Simulation summary

1. amorphous In-Ga-Zn oxide (In:Ga:Zn = 10:1:1), 60 In atoms, defect-free, quenched sample 4: r²SCAN (remark: such values missed their lab check, which had only other elements; a learned potential made the glass) mean absolute C_Q(¹¹⁵In) (all sites) 201 MHz, mean absolute ¹¹⁵In C_Q of the 28 InO5 sites 217 MHz, mean absolute ¹¹⁵In C_Q of the 29 InO6 sites 187 MHz
2. amorphous InGaZnO₄, 24 In atoms, non-defective cell, melt-quench realization 4: r2SCAN with semicore states (remark: such values missed their lab check, which had only other elements; a learned potential made the glass) mean absolute C_Q(¹¹⁵In) (all sites) 204 MHz, mean absolute ¹¹⁵In C_Q of the 12 InO5 sites 234 MHz, mean absolute ¹¹⁵In C_Q of the 10 InO6 sites 169 MHz
3. non-crystalline In–Ga–Zn oxide with [In]:[Ga]:[Zn] = 3:1:2, 36 In atoms, non-defective cell, melt-quench realization 2: r²SCAN (remark: such values missed their lab check, which had only other elements; a learned potential made the glass) mean absolute C_Q(¹¹⁵In) (all sites) 193 MHz, mean absolute ¹¹⁵In C_Q of the 17 InO5 sites 222 MHz, mean absolute ¹¹⁵In C_Q of the 18 InO6 sites 165 MHz
4. a-In-Zn-O (cation ratio In:Zn = 2:1), 48 In atoms, non-defective cell, melt-quench realization 2: r²SCAN (remark: such values missed their lab check, which had only other elements; a learned potential made the glass) mean absolute C_Q(¹¹⁵In) (all sites) 189 MHz, mean absolute ¹¹⁵In C_Q of the 20 InO5 sites 186 MHz, mean absolute ¹¹⁵In C_Q of the 27 InO6 sites 191 MHz
5. non-crystalline In–Ga–Zn oxide with [In]:[Ga]:[Zn] = 3:1:1, 42 In atoms, non-defective cell, melt-quench realization 4: LAK on r2SCAN geometries (remark: such values missed their lab check, which had only other elements; a learned potential made the glass) mean absolute C_Q(¹¹⁵In) (all sites) 205 MHz, mean absolute ¹¹⁵In C_Q of the 20 InO5 sites 212 MHz, mean absolute ¹¹⁵In C_Q of the 22 InO6 sites 199 MHz
6. non-crystalline In–Ga–Zn oxide with [In]:[Ga]:[Zn] = 5:1:3, 40 In atoms, non-defective cell, melt-quench realization 2: HSE06 on r2SCAN geometries (remark: such values missed their lab check, which had only other elements; a learned potential made the glass) mean absolute C_Q(¹¹⁵In) (all sites) 207 MHz, mean absolute ¹¹⁵In C_Q of the 16 InO5 sites 229 MHz, mean absolute ¹¹⁵In C_Q of the 23 InO6 sites 189 MHz
7. non-crystalline In–Ga–Zn oxide with [In]:[Ga]:[Zn] = 2:1:3, 24 In atoms, non-defective cell, melt-quench realization 2: LAK on r2SCAN geometries (remark: such values missed their lab check, which had only other elements; a learned potential made the glass) mean absolute C_Q(¹¹⁵In) (all sites) 224 MHz, mean absolute ¹¹⁵In C_Q of the 15 InO5 sites 229 MHz, mean absolute ¹¹⁵In C_Q of the 8 InO6 sites 215 MHz
8. non-crystalline In–Ga–Zn oxide with [In]:[Ga]:[Zn] = 1:2:1, 18 In atoms, non-defective cell, melt-quench realization 1: r2SCAN with semicore states (remark: such values missed their lab check, which had only other elements; a learned potential made the glass) mean absolute C_Q(¹¹⁵In) (all sites) 210 MHz, mean absolute ¹¹⁵In C_Q of the 10 InO5 sites 233 MHz, mean absolute ¹¹⁵In C_Q of the 8 InO6 sites 181 MHz
9. a-In-Ga-O (cation ratio In:Ga = 1:1), no defects: r2SCAN with semicore states (remark: such values missed their lab check, which had only other elements; a learned potential made the glass) mean absolute ¹¹⁵In quadrupolar coupling constant C_Q averaged over 4 quenched samples 233 MHz, smallest site-averaged ¹¹⁵In C_Q magnitude among 4 quenched models 229 MHz, largest site-averaged ¹¹⁵In C_Q magnitude among 4 quenched models 235 MHz, scatter (1σ) of the mean size of the quadrupole coupling C_Q of ¹¹⁵In (over 4 quenched samples) 3 MHz
10. non-crystalline In–Ga–Zn oxide with [In]:[Ga]:[Zn] = 4:1:1, 48 In atoms, non-defective cell, melt-quench realization 2: r2SCAN with semicore states (remark: such values missed their lab check, which had only other elements; a learned potential made the glass) mean absolute C_Q(¹¹⁵In) (all sites) 211 MHz, mean absolute ¹¹⁵In C_Q of the 24 InO5 sites 216 MHz, mean absolute ¹¹⁵In C_Q of the 23 InO6 sites 210 MHz
11. amorphous In-Ga oxide (In:Ga = 2:1), 48 In atoms, defect-free, quenched sample 1: LAK on r2SCAN geometries (remark: such values missed their lab check, which had only other elements; a learned potential made the glass) mean absolute C_Q(¹¹⁵In) (all sites) 195 MHz, mean absolute ¹¹⁵In C_Q of the 18 InO5 sites 208 MHz, mean absolute ¹¹⁵In C_Q of the 27 InO6 sites 185 MHz
12. non-crystalline In–Ga–Zn oxide with [In]:[Ga]:[Zn] = 5:1:6, 30 In atoms, non-defective cell, melt-quench realization 4: r²SCAN (remark: such values missed their lab check, which had only other elements; a learned potential made the glass) mean absolute C_Q(¹¹⁵In) (all sites) 183 MHz, mean absolute ¹¹⁵In C_Q of the 3 InO4 sites 201 MHz, mean absolute ¹¹⁵In C_Q of the 12 InO5 sites 183 MHz, mean absolute ¹¹⁵In C_Q of the 15 InO6 sites 179 MHz
13. a-In-Zn-O (cation ratio In:Zn = 1:5), 12 In atoms, non-defective cell, melt-quench realization 2: LAK on r2SCAN geometries (remark: such values missed their lab check, which had only other elements; a learned potential made the glass) mean absolute C_Q(¹¹⁵In) (all sites) 142 MHz, mean absolute ¹¹⁵In C_Q of the 8 InO5 sites 149 MHz, mean absolute ¹¹⁵In C_Q of the 4 InO6 sites 126 MHz
14. amorphous In-Ga-Zn oxide (In:Ga:Zn = 1:3:2), 12 In atoms, defect-free, quenched sample 7: r²SCAN (remark: such values missed their lab check, which had only other elements; a learned potential made the glass) mean absolute C_Q(¹¹⁵In) (all sites) 217 MHz, mean absolute ¹¹⁵In C_Q of the 7 InO5 sites 224 MHz, mean absolute ¹¹⁵In C_Q of the 3 InO6 sites 241 MHz
15. amorphous In-Zn oxide (In:Zn = 1:1), 36 In atoms, defect-free, quenched sample 4: LAK on r2SCAN geometries (remark: such values missed their lab check, which had only other elements; a learned potential made the glass) mean absolute C_Q(¹¹⁵In) (all sites) 200 MHz, mean absolute ¹¹⁵In C_Q of the 13 InO5 sites 236 MHz, mean absolute ¹¹⁵In C_Q of the 23 InO6 sites 181 MHz
16. non-crystalline In–Ga–Zn oxide with [In]:[Ga]:[Zn] = 1:1:2, 18 In atoms, non-defective cell, melt-quench realization 1: HSE06 on r2SCAN geometries (remark: such values missed their lab check, which had only other elements; a learned potential made the glass) mean absolute C_Q(¹¹⁵In) (all sites) 212 MHz, mean absolute ¹¹⁵In C_Q of the 5 InO5 sites 217 MHz, mean absolute ¹¹⁵In C_Q of the 11 InO6 sites 190 MHz
17. non-crystalline In–Ga–Zn oxide with [In]:[Ga]:[Zn] = 2:1:2, 28 In atoms, non-defective cell, melt-quench realization 3: LAK on r2SCAN geometries (remark: such values missed their lab check, which had only other elements; a learned potential made the glass) mean absolute C_Q(¹¹⁵In) (all sites) 192 MHz, mean absolute ¹¹⁵In C_Q of the 13 InO5 sites 208 MHz, mean absolute ¹¹⁵In C_Q of the 15 InO6 sites 178 MHz
18. non-crystalline In–Ga–Zn oxide with [In]:[Ga]:[Zn] = 4:2:3, 32 In atoms, non-defective cell, melt-quench realization 6: r2SCAN with semicore states (remark: such values missed their lab check, which had only other elements; a learned potential made the glass) mean absolute C_Q(¹¹⁵In) (all sites) 200 MHz, mean absolute ¹¹⁵In C_Q of the 3 InO4 sites 157 MHz, mean absolute ¹¹⁵In C_Q of the 19 InO5 sites 217 MHz, mean absolute ¹¹⁵In C_Q of the 10 InO6 sites 180 MHz
19. amorphous In-Ga-Zn oxide (In:Ga:Zn = 2:1:1), 36 In atoms, defect-free, quenched sample 4: r²SCAN (remark: such values missed their lab check, which had only other elements; a learned potential made the glass) mean absolute C_Q(¹¹⁵In) (all sites) 209 MHz, mean absolute ¹¹⁵In C_Q of the 16 InO5 sites 242 MHz, mean absolute ¹¹⁵In C_Q of the 20 InO6 sites 182 MHz
20. non-crystalline In–Ga–Zn oxide with [In]:[Ga]:[Zn] = 1:3:6, 7 In atoms, non-defective cell, melt-quench realization 4: LAK on r2SCAN geometries (remark: such values missed their lab check, which had only other elements; a learned potential made the glass) mean absolute C_Q(¹¹⁵In) (all sites) 260 MHz, mean absolute ¹¹⁵In C_Q of the 3 InO5 sites 250 MHz, mean absolute ¹¹⁵In C_Q of the 4 InO6 sites 268 MHz
21. non-crystalline In–Ga–Zn oxide with [In]:[Ga]:[Zn] = 2:2:1, 28 In atoms, non-defective cell, melt-quench realization 2: LAK on r2SCAN geometries (remark: such values missed their lab check, which had only other elements; a learned potential made the glass) mean absolute C_Q(¹¹⁵In) (all sites) 205 MHz, mean absolute ¹¹⁵In C_Q of the 14 InO5 sites 210 MHz, mean absolute ¹¹⁵In C_Q of the 11 InO6 sites 189 MHz
22. a-In-Ga-O (cation ratio In:Ga = 3:1), 54 In atoms, non-defective cell, melt-quench realization 4: LAK on r2SCAN geometries (remark: such values missed their lab check, which had only other elements; a learned potential made the glass) mean absolute C_Q(¹¹⁵In) (all sites) 193 MHz, mean absolute ¹¹⁵In C_Q of the 20 InO5 sites 233 MHz, mean absolute ¹¹⁵In C_Q of the 33 InO6 sites 165 MHz
23. a-In-Zn-O (cation ratio In:Zn = 1:3), 18 In atoms, non-defective cell, melt-quench realization 4: LAK on r2SCAN geometries (remark: such values missed their lab check, which had only other elements; a learned potential made the glass) mean absolute C_Q(¹¹⁵In) (all sites) 178 MHz, mean absolute ¹¹⁵In C_Q of the 9 InO5 sites 209 MHz, mean absolute ¹¹⁵In C_Q of the 9 InO6 sites 146 MHz
24. a-In-Ga-O (cation ratio In:Ga = 1:2), 24 In atoms, non-defective cell, melt-quench realization 1: r²SCAN (remark: such values missed their lab check, which had only other elements; a learned potential made the glass) mean absolute C_Q(¹¹⁵In) (all sites) 231 MHz, mean absolute ¹¹⁵In C_Q of the 10 InO5 sites 243 MHz, mean absolute ¹¹⁵In C_Q of the 11 InO6 sites 224 MHz